Simulation summary

t-phase (P42/nmc) Hf₀.₅Zr₀.₅O₂ with an uncompensated O-vacancy concentration of 1.56% of O sites, +2% biaxial strain relative to the polar phase's (111) plane, lowest-energy orientation for this phase, one Hf₁₆Zr₁₆O₆₃ SQS cell
functional: r2SCAN+rVV10
remark: the tetragonal cell is distorted, and is tetragonal only on average
mean Z* of Hf: 5.28 e
mean Z* of Zr: 5.19 e
mean Z* of O: -2.66 e

monoclinic P21/c Hf₀.₅Zr₀.₅O₂, 0% biaxial strain relative to the polar phase's (111) plane, lowest-energy orientation for this phase, one Hf₁₆Zr₁₆O₆₄ SQS cell
functional: r2SCAN+rVV10
remark: the monoclinic phase is strongly distorted
mean Z* of Hf: 5.24 e
mean Z* of Zr: 5.31 e
mean Z* of O: -2.64 e